Simulation summary

## reaction HI* → H* + I* on Ru(0001) precovered with 1.3 PhEt per nm², 1.59 nm² cell, PhEt: ethylbenzene
harmonic transition-state theory on rev-vdW-DF2 results
remark: this method missed its lab check on clean surfaces' barriers; any barrier to entering the layer is left out
log10(reaction probability per collision from the gas) at 300 °C, site blocking by the layer ignored: 0.0